First-principles data

crystal	symmetry	case	method	remark	result
reaction AlH3(N(CH3)3)* → AlH2(N(CH3)3)* + H* on Al-terminated Al3Ti(110) precovered with 7.1 Br per nm²	-	1.4 nm² of surface per periodic cell	rev-vdW-DF2	the layer has a lower arrangement that the search missed; the surface itself rearranges; the layer rearranges into a higher form than its reference, and a lower one may exist; the search may have missed a lower arrangement of the layer; may include a further rebuilding of the surface	r(Al···H) of the scissile bond in the transition structure 2.25 Å; magnitude of the TS imaginary frequency with the slab atoms held fixed 434 cm^-1; Q_ads^TS (Bader, net) -0.97 e; ΔE_ZPE‡ for the forward reaction -0.08 eV
single Ag atom adsorbed at the B step edge (triangular microfacet) of Mg(0001)	-	-	transition-state theory on RPBE with r2SCAN+rVV10's prefactor	the same calculation in r2SCAN+rVV10 missed its lab check on barriers; the adatom is metastable, as it's lower once it enters or rearranges the surface; only a scale, as the barrier is under 3 kT	terrace hopping rate per path at 25 °C 2.6e+11 s⁻¹; terrace hopping rate per path at 100 °C 3.6e+11 s⁻¹; terrace hopping rate per path at 250 °C 5.2e+11 s⁻¹; terrace hopping rate per path at 400 °C 6.4e+11 s⁻¹
(In, La) co-doped layered hexagonal AlN with 4.17% In and 4.17% La on the cation sites, layers held flat	-	fully relaxed Al44In2La2N48 supercell, one special quasi-random structure	r2SCAN+rVV10	not checked against measurements	lattice constant a 3.346 Å; unit-cell dimension along the c axis 4.284 Å
reaction Cu(acac)2* → Cu(acac)* + acac* on Al/Cu-terminated θ-CuAl2(101)	-	acac: acetylacetonate	optB88-vdW//rev-vdW-DF2	this method puts whole depositions too far uphill	reaction energy relative to isolated adsorbed species, without coadsorbate interactions -0.38 eV
magnesium monoxide	Fm-3m, no. 225	sodium atom occupying a magnesium lattice site, charge 0, spin 1/2, about Cs symmetry, nucleus: O with 6 Mg at 2.09 to 2.14 Å, 2.88 Å from the atom with the most spin	r2SCAN on HSE06 geometries	HSE06, which gave the structure, may spread the hole too far; its structure isn't quite that of the measured centre; in a test radical the isotropic part was over 25% off the all-electron value	a_iso(¹⁷O) -5.32 MHz; A_dip(¹⁷O) (A∥ = A_iso + 2A_dip) -8.00 MHz
adsorbed Nb cluster of size n = 4 on Cu(100)	-	no reaction with the surface	r2SCAN+rVV10	this method missed its lab check	energy change on going from the flat-lying to the heaped or upright form 1.83 eV
the aqueous cleavage of the Si-O bond of Si(OH)3-OSi(OH)3 (a cluster model of SiO2) by acid hydrolysis with H3O⁺	-	6 further explicit waters, etchant at 1 mol/L, an alternative to the lowest path found, associative path	ωB97M-V/SMD//B3LYP-D4	this method missed its lab check; probably too high, as the hydronium must stay beside the bond	free energy of activation ΔG_act (25 °C, max. rise from reactants or any prior minimum) 84.7 kJ/mol
tungsten(IV) sulfide	-	primary knock-on tungsten atom, 2H stacking, PKA with 6 bonded S, 150-atom cell, 0 K, lattice from r2SCAN+rVV10, launched along [-1 0.73 0.27 -0.02] (55° from a bonded neighbour), path 0.8 Å from the W atom 3.1 Å in front, one trajectory with 51.4 eV recoil energy	r2SCAN molecular dynamics	-	E_pot(t = 1058.75 fs) − E_pot(perfect crystal) 23.68 eV; E_pot(t = 1586.44 fs) − E_pot(perfect crystal) 20.22 eV
free-standing (100) slab of polar orthorhombic (Pca21) HfO2 with 6 cation layers	-	polar axis [001], HCl-covered surfaces (1 HCl/25 Å² each)	HSE06 on r2SCAN+rVV10 geometries	not checked against measurements; the bare film is only metastable; sensitive to the arrangement of H	ΔIP vs. bare film (bulk VBM reference, mean of both surfaces) 0.46 eV
Os adatom on Ni(111)	-	-	RPBE	the same calculation in r2SCAN+rVV10 missed its lab check on metal adatoms	E_ads (vs. isolated atom, negative = bound) -4.580 eV
Sr atom inserted into amorphous SiBCN containing 8% H	-	q = +2, midgap Fermi level, mean over the most stable site in each supercell	DD-PBE0 on r2SCAN geometries	not checked against measurements; the glass is a bond-switching model; the guest binds to a flaw of the glass in some cells; the glass settled further in some cells	solution energy referenced to the isolated Sr atom -3.54 eV
gas-phase reaction NiCl2(NMe3) → NiCl2 + NMe3	-	-	a collision-limit estimate on CCSD(T)//PBE0-D3(BJ)	not checked against measurements; the program warned about an electronic state	log10 of the upper-bound first-order rate constant (s⁻¹) in the high-pressure limit at 200 °C 0.7; log10 of the upper-bound first-order rate constant (s⁻¹) in the high-pressure limit at 300 °C 3.5; log10 of the upper-bound first-order rate constant (s⁻¹) in the high-pressure limit at 400 °C 5.5
Hf(NMe2)4 adsorbed on InP(100)-(2×2), ending in P dimers with one H each	-	associative (non-dissociative) adsorption at 0.72 nm⁻²	r2SCAN+rVV10	-	d_min(Hf_ads-P_surf) 2.99 Å; maximum change in Hf–N bond length upon adsorption 0.041 Å; maximum change in C–N bond length upon adsorption -0.013 Å; maximum change in C–H bond length upon adsorption 0.011 Å
Si(110) covered by 1 ML F (one per top Si atom)	-	etch step (*Si)SiF3 + Br(g) → *Si• + SiBrF3(g) (Br• breaking the last Si-Si back bond; once the site has reacted with 2 F2), simulation cell with a 1.25 nm² cross-section parallel to the surface	RPBE//r2SCAN+rVV10	r2SCAN+rVV10 missed its lab check on barriers; a lower path may exist; semilocal DFT tends to lower or remove radicals' barriers	energy barrier from the adsorbed state 0.53 eV; activation energy of the reverse reaction, measured from the adsorbed products 4.00 eV; largest cumulative energy rise from any state to a later one on the reaction and desorption pathway 0.58 eV
niobium disilicide	P6222, no. 180	titanium atom occupying a niobium lattice site	RPBE on r2SCAN geometries	not checked against measurements	Ti impurity formation energy, referenced to bulk Ti and bulk Nb -0.03 eV
SiMe3Cl adsorbed on α-cristobalite SiO2(101) with 4.9 Si-H per nm²	-	associative (non-dissociative) adsorption at 0.61 nm⁻²	rev-vdW-DF2//r2SCAN+rVV10	not checked against measurements	electronic adsorption energy ΔE_ads, exothermic negative -0.31 eV